- Ti4CN3 (space group Pm-3m): DFT (PBE) density ρ 5.243 g/cc, average nearest-neighbor distance ⟨d$_{NN}$⟩ 2.134 Å, length of lattice vector a 4.268 Å, avg. NN distance at the Ti site (6 neighbors) 2.134 Å
- GaAlSb2 (space group P3m1), +1.5% uniaxial strain along [11-20], other dimensions held: PBE0@PBE calculated electronic band gap 1.43 eV